First-principles data

Compound  Space group  System  Method  Remark  Result
(11-20) Hf6InN surface  R-3, rhombohedral  thickness t = 12.6 Å  hybrid DFT (HSE06)  -  density of states within about 0.2 eV of the Fermi energy 0.617 states/eV per atom
(010) CaIrGaSn surface  Cmc2_1, orthorhombic  thickness t = 10.5 Å  hybrid DFT (HSE06)  doubtful  density of states within about 0.2 eV of the Fermi energy 0.387 states/eV per atom
Sc2PTe2  R-3m  sheet, 1 layer  r2SCAN+SOC  -  density of states within about 0.2 eV of the Fermi energy 0.460 states/eV per atom
(010) TiNbMoCo surface  Imm2, orthorhombic  thickness t = 8.5 Å  DFT (PBEsol)  -  density of states within about 0.2 eV of the Fermi energy 1.147 states/eV per atom
(11-20) Au2SbTe surface  R-3m, rhombohedral  thickness t = 4.0 Å  DFT (LDA)  doubtful  density of states within about 0.2 eV of the Fermi energy 0.436 states/eV per atom
WRu3Al2  -  (110) thin film, around 8 Å thick, {110} surface in the parent cubic setting, substitutional Ni on the outermost Al sites  DFT (r2SCAN)  -  density of states within about 0.2 eV of the Fermi energy 0.878 states/eV per atom
(110) Ru2PtNiAl4 surface  P4/mmm, tetragonal  thickness t = 8.5 Å  hybrid DFT (HSE06)  -  density of states within about 0.2 eV of the Fermi energy 0.284 states/eV per atom
(100) WSi2C3 surface  I-4m2, tetragonal  thickness t = 4.7 Å  DFT (PBEsol)  -  density of states within about 0.2 eV of the Fermi energy 0.177 states/eV per atom
Co3PtPd2  C2/m  (100) surface, 5.5 Å film  HSE12s  -  density of states within about 0.2 eV of the Fermi energy 0.351 states/eV per atom; spin polarization around the Fermi energy -10.23 %; maximum site-projected spin moment 2.639 μB
(110) Sc5ZrAu4 surface  P4/mmm, tetragonal  thickness t = 9.3 Å  mBEEF  -  density of states within about 0.2 eV of the Fermi energy 0.889 states/eV per atom
Rh4Pd  -  (001) thin film, around 14 Å thick, {110} surface in the parent cubic setting, substitutional Ir on the outermost Rh sites  hybrid DFT (HSE06)  -  density of states within about 0.2 eV of the Fermi energy 1.018 states/eV per atom
MgIn3Sn2  -  (010) thin film, slab thickness of about 14 Å, indexed in the ordered cell, Sn atoms nearest the surface replaced with Ga  hybrid DFT (HSE06)  doubtful  density of states within about 0.2 eV of the Fermi energy 0.428 states/eV per atom
iron diboride  -  (10-10) thin film, thickness ~10 Å, Co replacing the outermost Fe atoms  DFT (r2SCAN)  -  density of states within about 0.2 eV of the Fermi energy 0.419 states/eV per atom
(110) YbHg surface  Pm-3m, cubic  thickness t = 15.6 Å  DFT (PBEsol)  doubtful  density of states within about 0.2 eV of the Fermi energy 2.250 states/eV per atom
(11-20) MoNiCu surface  P-6m2, hexagonal  thickness t = 10.2 Å  DFT (PBEsol)  -  density of states within about 0.2 eV of the Fermi energy 1.004 states/eV per atom
FeCo3Ga2  P4/mmm, tetragonal  -  vdW-DF-cx  -  density of states within about 0.2 eV of the Fermi energy 0.485 states/eV per atom; spin polarization around the Fermi energy 17.62 %; maximum site-projected spin moment 2.845 μB
RhPtNi2  I-4m2, tetragonal  -  DFT (r2SCAN)  -  density of states within about 0.2 eV of the Fermi energy 0.926 states/eV per atom; mean carrier speed at the Fermi energy 3.036 10⁵ m/s; spin polarization around the Fermi energy -59.29 %; maximum site-projected spin moment 0.936 μB
(100) V3Ru5 surface  Pbam, orthorhombic  thickness t = 5.2 Å  DFT (PBEsol)  -  density of states within about 0.2 eV of the Fermi energy 0.968 states/eV per atom
Ti2TaBi  -  (110) thin film, thickness ~12 Å, P replacing the outermost Bi atoms  DFT (r2SCAN)  -  density of states within about 0.2 eV of the Fermi energy 0.811 states/eV per atom
AuIn6Bi2  P2/m, monoclinic  -  DFT (PBEsol)  -  density of states within about 0.2 eV of the Fermi energy 0.429 states/eV per atom
Hf2Zr2TiN5  I4mm, tetragonal  -  DFT (PBEsol)  -  density of states within about 0.2 eV of the Fermi energy 0.354 states/eV per atom; VRH shear modulus G 164.7 GPa; Hill Young's modulus E_H 412.0 GPa; C11 485.7 GPa; C12 234.3 GPa; C13 118.7 GPa
ScMnSi  P4/nmm, tetragonal  -  TM  -  density of states within about 0.2 eV of the Fermi energy 0.636 states/eV per atom; spin polarization around the Fermi energy -11.86 %; maximum site-projected spin moment 2.059 μB
FeIr5  Cm, monoclinic  -  OFR2  -  density of states within about 0.2 eV of the Fermi energy 1.122 states/eV per atom; spin polarization around the Fermi energy 12.68 %; maximum site-projected spin moment 2.860 μB
(101) VMo4GeSi2 surface  I4/mcm, tetragonal  thickness t = 4.3 Å  BLYP  -  density of states within about 0.2 eV of the Fermi energy 0.621 states/eV per atom
Ir2NiGe4  -  (001) thin film, slab thickness of about 11 Å, indexed in the ordered cell, Ir atoms nearest the surface replaced with Ru  DFT (r2SCAN)  -  density of states within about 0.2 eV of the Fermi energy 0.582 states/eV per atom
(110) Ta4Rh5In surface  P4/mmm, tetragonal  thickness t = 4.1 Å  HSE12s  -  density of states within about 0.2 eV of the Fermi energy 0.618 states/eV per atom
Ir3Cu2  R-3m  (0001) surface, 10.7 Å film  optB88-vdW  -  density of states within about 0.2 eV of the Fermi energy 1.566 states/eV per atom
Ti2GaGe3  -  (010) thin film, slab thickness of about 11 Å, indexed in the ordered cell, Ti atoms nearest the surface replaced with Hf  v2-sregTM  -  density of states within about 0.2 eV of the Fermi energy 0.568 states/eV per atom
(11-20) MgCo4Ga3 surface  R-3m, rhombohedral  thickness t = 6.1 Å  HISS  -  density of states within about 0.2 eV of the Fermi energy 0.230 states/eV per atom; spin polarization around the Fermi energy 34.82 %; maximum site-projected spin moment 1.803 μB
Ta2TiSiC4  P3m1, trigonal  -  r2SCAN+SOC  -  density of states within about 0.2 eV of the Fermi energy 0.405 states/eV per atom
(0001) Pd3Au3Ag surface  P6_3/m, hexagonal  thickness t = 11.7 Å  r2SCAN+SOC  -  density of states within about 0.2 eV of the Fermi energy 0.571 states/eV per atom
Ca2Zn3Al  Cm  (010) surface, 6.7 Å film  DFT (PBEsol)  -  density of states within about 0.2 eV of the Fermi energy 0.658 states/eV per atom